1. bare TiN(100) versus methylated amorphous SiO2 (a model of SiOCH), with 2.8 Si-CH3 and 1.4 OH per nm², initial uptake of TiCl4 with no inhibitor, precursor pressure of 10 Pa: transition-state theory on optB88-vdW//r2SCAN+rVV10 (no better than guessing on published processes) (remark: r2SCAN+rVV10 missed its lab check on sticking probabilities; first steps on ideal surfaces, not a film's selectivity; one patch of a glass that a learned potential made; the slab may have a lower form; this approach missed its lab check on selectivity; uptake on TiN(100) may be too high) log₁₀ of the uptake-rate ratio of TiN(100) to SiOCH at 150 °C 2.6, log₁₀ of the uptake-rate ratio of TiN(100) to SiOCH at 250 °C 2.9, log₁₀ of the uptake-rate ratio of TiN(100) to SiOCH at 350 °C 3.1